Simulation summary

crystal	symmetry	functional	volume [Å³ per atom]
La₄GeCBi	Cmcm, #63	r²SCAN	30.6
TaFe₄Zn	F-43m, #216	r²SCAN	12.7
ScRuB4	Pbam	r²SCAN	9.4
GdBiO₂I₂	P4mm, #99	r2SCAN+rVV10	24.3